According to HSE06, interstitial H near the amorphous-SiO2-on-amorphous-InGaZnO4 interface (model 2) (d = 0.1 Å from interface 1 into a-InGaZnO4, bonding: 1 O (q = +1), 1 In + 1 Zn (q = -1)) (remark: one site in one model; one charge is only metastable; the glass itself may hold the carrier; this method missed its lab check) has a transition level above valence band of amorphous InGaZnO4 (+1/-1) of 3.26 eV, a transition level below conduction band of amorphous InGaZnO4 (+1/-1) of -0.64 eV, a transition level above valence band of amorphous SiO2 (+1/-1) of 4.73 eV and a transition level below conduction band of amorphous SiO2 (+1/-1) of 2.74 eV. At the r2SCAN with half a core hole level, an O atom (neighbours Ga at 1.87 Å (which has 4 O), In at 2.20 Å (5 O), In at 2.26 Å (3 O), In at 2.43 Å (6 O); 3.08 Å from the defect) at an O vacancy (charge 0; the missing O was bonded to 2 In and 1 Zn; nearest metals In at 1.3 Å, In at 2.2 Å, Zn at 2.8 Å, Ga at 3.2 Å and In at 3.5 Å) in amorphous mixed oxide of indium, gallium and zinc in the atomic proportions 3:1:1 (remark: such values missed their lab check; a learned potential made the glass; includes a lasting rearrangement of the glass) shows a shift of the onset of the O K-edge absorption (relative to the same atom without the defect) of -0.34 eV and a shift of the centroid of the O K-edge absorption (relative to the same atom without the defect) of -0.70 eV. At the HSE06 on r2SCAN geometries level, an O atom (neighbours Ga at 1.82 Å (which has 4 O), Ga at 1.86 Å (4 O), Ga at 2.26 Å (6 O); 3.68 Å from the defect) at an O vacancy holding one H (charge +1; as H on metal; the missing O was bonded to 1 In and 2 Zn; nearest metals Zn at 1.8 Å, In at 2.0 Å, Zn at 2.8 Å, Zn at 2.9 Å and Zn at 3.0 Å) in amorphous mixed oxide of indium, gallium and zinc in the atomic proportions 1:1:2 (remark: such values missed their lab check; a learned potential made the glass) shows a quadrupole coupling C_Q of ¹⁷O of 5.63 MHz and a field-gradient asymmetry η of 0.55. At the scalar-relativistic LDA level, an isolated pair of neutral Sr and Ru atoms (lowest electronic state found, relative to the separate atoms) (remark: not checked against measurements; the basis may hold a barely bound electron too tightly) shows an interaction energy (0.4 Å apart) of 4843.3 eV. According to ωB97X-D3(BJ), the encounter complex of W(CO)5 and SiH2Cl2 en route to the oxidative-addition product W(SiH2Cl)Cl(CO)5 in the gas phase (multiplicity = 1) has an entropy at 298 K and 1 bar relative to the separated reactants of -166.8 J/(mol K), a W-H distance (additional bond between the two reactants) of 1.78 Å, a W-H Mayer bond order (additional bond between the two reactants) of 0.47 and a total Hirshfeld charge on the first reactant's atoms of 0.14 e. According to PBE0-D3(BJ)//ωB97X-D3(BJ), gaseous IrS⁺ (quintet, cation of: iridium monosulfide) (remark: the singlet is spin-contaminated, so the true gap may differ much) has an electronic energy of the singlet relative to the quintet of 0.48 eV. At the DD-RSH-CAM level, interstitial W in 4H-SiC in P63mc (remark: a lower state may be missing; this method missed its lab check) shows a lowest stable charge of 0.00 e. At the r2SCAN-D4//ωB97X-D3(BJ) level, the gas-phase dissociative electron attachment e⁻ + BMeCl2 → BMeCl + Cl⁻ (remark: not checked against measurements) shows a thermochemical threshold energy at 0 K of 1.51 eV. According to r2SCAN+rVV10//rev-vdW-DF2, the reaction Ni(CH3CH(CH3)NC(CH3)NC(CH3)CH3)(iPr-amd)* → Ni(iPr-amd)* + CH3CH(CH3)NC(CH3)NC(CH3)CH3* on Ni-terminated δ-Ni2Si(100) (axes b < a < c) (iPr-amd: N,N'-diisopropylacetamidinate) (remark: the same calculation in rev-vdW-DF2 missed its lab check) has an activation barrier from the adsorbed reactant of 0.12 eV. At the LAK ΔSCF on r2SCAN geometries level, an O atom (of a hydroxyl; neighbours Ga at 1.87 Å (which has 4 O), Ga at 2.22 Å (4 O), In at 2.36 Å (6 O); H at 0.987 Å; 0.99 Å from the defect) at interstitial H (charge -1; as a hydroxyl; nearest metals Ga at 2.4 Å, Ga at 2.5 Å, In at 2.7 Å, In at 2.7 Å and Ga at 2.7 Å) in amorphous In-Ga mixed oxide with a molar In-to-Ga ratio of 1:1 (remark: a learned potential made the glass; metals trap two of the electrons, and in HSE06 such forms are almost never as stable as charge +1; includes a lasting rearrangement of the glass; without the cell's charged background, about 0.2 eV higher per unit of positive charge) shows a core-level O 1s binding-energy shift (relative to its element's mean in the defect-free film) of 1.70 eV. At the transition-state theory on rev-vdW-DF2//r2SCAN+rVV10 level, the reaction O-H* + Ru(EtCp)2 → O-Ru(EtCp)* + EtCpH (Ru(EtCp)2 = bis(ethylcyclopentadienyl)ruthenium) at a full inhibitor layer of bis(dimethylamino)dimethylsilane (bound by SiMe2(NMe2)2 + H* → SiC4H12N* + C2H7N; 1.8 per nm²) on amorphous Al2O3 with 7.2 OH/nm² (1.11 nm² supercell, gas pressure 10 Pa) (remark: not checked against measurements; one patch of a glass that a learned potential made; the slab has a lower form; with estimated vibrations) shows a log10 of the net rate per site in s⁻¹, ignoring competing reactions (150 °C) of -36.1, a log10 of the net rate per site in s⁻¹, ignoring competing reactions (250 °C) of -29.7 and a log10 of the net rate per site in s⁻¹, ignoring competing reactions (350 °C) of -25.3. According to r²SCAN, polar orthorhombic (Pca21) Hf0.5Zr0.5O2 with V on 12.5% of the cation sites and N on 6.25% of the anion sites (stress-free, one quasi-random Hf14Zr14V4O60N4 cell, single domain, axis 1 the long one and 3 along the polarization as counted from fluorite) (remark: not checked against measurements; the polar phase is strongly distorted) has an elastic constant C44 of 75 GPa, an elastic constant C55 of 36 GPa and an elastic constant C66 of 83 GPa. According to HSE06, the P21/c monoclinic phase of Hf0.75Zr0.25O2 with Ga dopants at 6.25% of cation sites and charge-neutralizing O vacancies at 1.56% of sites (0 GPa, Hf23Zr7Ga2O63 quasirandom supercell, single configuration) has a mean static permittivity (at fixed strain) of 17.4, a lowest principal static permittivity (at fixed strain) of 15.0, a middle principal static permittivity (at fixed strain) of 17.9 and a highest principal static permittivity (at fixed strain) of 19.4. At the LAK + Landauer transport level, Al substituting for Cu at the asymmetric 37° grain boundary (-4 -3 5)/(-1 0 1) in θ-CuAl2 (areal antisite concentration of 6.94 nm⁻², lowest-energy geometry obtained) (remark: the same calculation in r2SCAN missed its lab check on pure metals' clean boundaries; includes any change in the boundary's own structure; a lower structure may exist) shows a specific resistance added to the clean boundary's of 0 fΩ m². At the binary-encounter-Bethe (BEB) theory on Hartree-Fock orbitals with an ωB97M-V threshold level, gaseous GaMe2(OEt) (name: ethoxodimethylgallium) (remark: not checked against measurements) shows an electron-impact ionization rate coefficient (Maxwellian electrons, kT = 2 eV) of 2.7e-16 m³/s, an electron-impact ionization rate coefficient (Maxwellian electrons, kT = 3 eV) of 2.4e-15 m³/s, an electron-impact ionization rate coefficient (Maxwellian electrons, kT = 5 eV) of 1.7e-14 m³/s and an electron-impact ionization rate coefficient (Maxwellian electrons, kT = 10 eV) of 9.8e-14 m³/s. According to r²SCAN, the N-for-O substitution in amorphous Ga-Zn oxide with 2 Ga to every 1 Zn (O site, d(O–Ga) = 1.85, 2.03 Å and d(O–Zn) = 2.12, 2.15 Å in the pristine structure) (remark: a learned potential made the glass; not checked against measurements, and a related check on crystals missed; one site in one model) has a reaction energy of filling the O vacancy (negative if favourable) (from ½N2, charge 0 when empty and -1 when filled, Fermi level at the conduction band minimum) of -0.38 eV and a reaction energy of filling the O vacancy (negative if favourable) (from ½N2, charge +2 when empty and -1 when filled, Fermi level at the conduction band minimum) of -0.59 eV.